Computed values

| compound | method | remark | work of separation W_sep to relaxed, clean crystal surfaces [J/m²] |
|---|---|---|---|
| rock-salt MgO Σ3 (77-5)/(-1 -1 11)[1-10] asymmetric tilt grain boundary | r2SCAN meta-GGA | not checked against measurements; a lower structure may exist | 3.58 |
| Σ37 (743)[-111] symmetric tilt grain boundary in diamond-cubic Si | r2SCAN meta-GGA | not checked against measurements; may depend on the cell's size | 2.39 |